Calculated properties

r2SCAN run on MgBeGe2P4 (space group I-4), -1.2% biaxial strain in the (001) plane finished: energy relative to the unstrained cell = 2.294 meV/atom, mean in-plane stress, positive in tension = -1.580 GPa
HSE06 run on LiNO3 (space group R-3c) finished: lowest optical phonon at the zone centre (negative if imaginary) = 119.6 cm⁻¹